Simulation summary

Crystal & Symmetry & Functional & Result \\
\hline
WMo$_3$ & #65 & DFT-r2SCAN & elastic constant (C44) 169 GPa; elastic constant (C55) 117 GPa; elastic constant (C66) 118 GPa \\
Pd6AuZn2 & Fmmm & DFT-r2SCAN & elastic constant (C44) 86.9 GPa; elastic constant (C55) 38.8 GPa; elastic constant (C66) 91.6 GPa \\
Pt3Au & R-3m & DFT-r2SCAN & elastic constant (C11) 342 GPa; elastic constant (C12) 199 GPa; elastic constant (C13) 188 GPa; elastic constant (C33) 311 GPa; elastic constant (C44) 29.8 GPa; elastic constant (C14) 9.9 GPa \\
Zr$_3$Ni$_8$Cu & #160 & DFT-r2SCAN & elastic constant (C11) 311 GPa; elastic constant (C12) 133 GPa; elastic constant (C13) 118 GPa; elastic constant (C33) 308 GPa; elastic constant (C44) 72.1 GPa; elastic constant (C14) -9.3 GPa \\
Zr$_3$AgO & #63 & DFT-r2SCAN & elastic constant (C44) 56.8 GPa; elastic constant (C55) 70.4 GPa; elastic constant (C66) 61.2 GPa \\
NiCuIn4 & P4/mmm & DFT-r2SCAN & elastic constant (C11) 133 GPa; elastic constant (C12) 57.6 GPa; elastic constant (C13) 55.7 GPa; elastic constant (C33) 134 GPa; elastic constant (C44) 37.0 GPa; elastic constant (C66) 41.8 GPa \\
Cs$_2$MnTe$_2$ & #72 & r2SCAN+rVV10 & elastic constant (C11) 27.7 GPa; elastic constant (C12) 12.5 GPa; elastic constant (C13) 11.3 GPa; elastic constant (C22) 33.5 GPa; elastic constant (C23) 6.0 GPa; elastic constant (C33) 40.5 GPa \\
Fr$_2$Np$_2$O$_7$ & #12 & DFT-r2SCAN & elastic constant (C44) 6.0 GPa; elastic constant (C55) 18.7 GPa; elastic constant (C66) 24.1 GPa; elastic constant (C15) 1.1 GPa; elastic constant (C25) -0.9 GPa; elastic constant (C35) 5.9 GPa \\
In7Te10 & R32 & r2SCAN+rVV10 & elastic constant (C11) 33.1 GPa; elastic constant (C12) 11.1 GPa; elastic constant (C13) 12.1 GPa; elastic constant (C33) 46.9 GPa; elastic constant (C44) 12.3 GPa; elastic constant (C14) -1.4 GPa \\
CaAg$_2$RhF$_8$ & #10 & DFT-r2SCAN & elastic constant (C46) 2.4 GPa \\
LaAuSn & #216 & DFT-r2SCAN & elastic constant (C11) 127 GPa; elastic constant (C12) 49.0 GPa; elastic constant (C44) 25.5 GPa \\
Dy$_2$Co$_3$Si$_5$ & #15 & DFT-r2SCAN & elastic constant (C44) 102 GPa; elastic constant (C55) 88.6 GPa; elastic constant (C66) 115 GPa; elastic constant (C15) 7.4 GPa; elastic constant (C25) 1.5 GPa; elastic constant (C35) 4.1 GPa \\
Ni$_2$ZnIn & #225 & DFT-r2SCAN & elastic constant (C11) 160 GPa; elastic constant (C12) 146 GPa; elastic constant (C44) 78.1 GPa \\
BaAuIn$_3$ & #107 & DFT-r2SCAN & elastic constant (C11) 86.0 GPa; elastic constant (C12) 21.1 GPa; elastic constant (C13) 44.7 GPa; elastic constant (C33) 80.0 GPa; elastic constant (C44) 28.8 GPa; elastic constant (C66) 22.7 GPa \\
serpentine Ni$_3$Ge$_2$O$_5$(OH)$_4$ & #157 & r2SCAN+U+rVV10 & elastic constant (C11) 157 GPa; elastic constant (C12) 50.0 GPa; elastic constant (C13) 26.2 GPa; elastic constant (C33) 114 GPa; elastic constant (C44) 9.3 GPa; elastic constant (C15) -1.2 GPa \\
CaBi2 & Cmcm & r2SCAN+rVV10 & elastic constant (C11) 77.8 GPa; elastic constant (C12) 19.9 GPa; elastic constant (C13) 44.9 GPa; elastic constant (C22) 60.3 GPa; elastic constant (C23) 26.9 GPa; elastic constant (C33) 69.0 GPa \\